gaseous Pt(CH3O)3F3 by ωB97X-D3(BJ) -> μ$_{tot}$ 3.12 D
gaseous RuHBr(CO)4 by ωB97X-D3(BJ) -> μ$_{tot}$ 4.11 D
gaseous Hf(OSiH2OSiH2OSiH2(cyclo[C(CH3)CHCHCHCH]))(MeCp)(CH3)2 by ωB97X-D3(BJ) -> μ$_{tot}$ 1.34 D
gaseous W(CH3)3Br2 by ωB97X-D3(BJ) -> μ$_{tot}$ 0.49 D
gaseous Re(CH3CH(CH3)O)Cl4 by ωB97X-D3(BJ) -> μ$_{tot}$ 3.80 D
gaseous Tb(bipy)(hfac)3, from the solid, SG P$\bar{1}$, 4 formula units in the primitive cell, crystallographic disorder modelled as ordered by rev-vdW-DF2 -> total dipole moment μ$_{tot}$ 10.69 D, d$_{avg}$(Tb–O) 2.334 Å, d$_{avg}$(Tb–N) 2.527 Å
gaseous CH3B(CH3)SiF2CH3 by ωB97X-D3(BJ) -> μ$_{tot}$ 2.68 D
gaseous HfH2F2 by ωB97X-D3(BJ) -> μ$_{tot}$ 0.32 D
gaseous CH3CH2N(CH3)CH3 by PBE0-D3(BJ) -> magnitude of the electric dipole moment, μ 0.49 D, ε$_{HOMO}$ -6.18 eV, calculated ΔE$_{HOMO}$-LUMO 6.03 eV, zero-point energy (ZPE) 390.9 kJ mol⁻¹, molar entropy in the standard state at 298 K 333 J/(mol K)
gaseous TeH(NiPr2), name: (diisopropylamido)hydridotellurium by ωB97M-V without VV10//ωB97X-D3(BJ) -> μ$_{tot}$ 1.09 D
gaseous Mo(EtCp)2 by ωB97X-D3(BJ) -> μ$_{tot}$ 1.06 D
gaseous RhCp(vtms)(CO), name: carbonyl(cyclopentadienyl)(vinyltrimethylsilane)rhodium by ωB97M-V without VV10//ωB97X-D3(BJ) -> μ$_{tot}$ 1.53 D
gaseous Ru(HCOO)Cl(CO)3 by ωB97X-D3(BJ) -> μ$_{tot}$ 4.21 D
gaseous Ir(C2H5)ClI(CO)3 by ωB97X-D3(BJ) -> μ$_{tot}$ 5.11 D
gaseous Ga(CH3C(O)O)(C2H5)2 by ωB97X-D3(BJ) -> μ$_{tot}$ 0.68 D
gaseous SiHCl2NH2 by ωB97X-D3(BJ) -> μ$_{tot}$ 2.35 D
gaseous ZnC14H28N2S4, the monomer of Zn2(C7H14NS2)4 (C7H14NS2 has SMILES CCCCN(CC)C(=S)[S-]), from the crystal with space group Pbca, 4 formula units per primitive cell, an ordered model of a disordered crystal by rev-vdW-DF2 -> total dipole moment μ$_{tot}$ 0.32 D
gaseous Ti(CH3O)(CH3)Cl2 by ωB97X-D3(BJ) -> μ$_{tot}$ 3.55 D
gaseous Sc(C12H19N2)3 (C12H19N2 has SMILES CC(C)N=C(C#CC1CC1)[N-]C(C)C), from the crystal with space group P-1, 2 formula units per primitive cell, hypothetical packing copied from the Ho analogue, an ordered model of a disordered crystal by rev-vdW-DF2 -> total dipole moment μ$_{tot}$ 1.46 D, d$_{avg}$(Sc–N) 2.214 Å
gaseous Y(NH2NH)Cp2 by ωB97X-D3(BJ) -> μ$_{tot}$ 2.26 D
gaseous RhH(Me-amd)(GeH3)(CO)2, Me-amd: N,N'-dimethylacetamidinate by ωB97X-D3(BJ) -> μ$_{tot}$ 3.55 D
gaseous Sc(NH2)3 by ωB97X-D3(BJ) -> μ$_{tot}$ 0.00 D
gaseous Ga(CH3)2(NH2) by ωB97X-D3(BJ) -> μ$_{tot}$ 0.17 D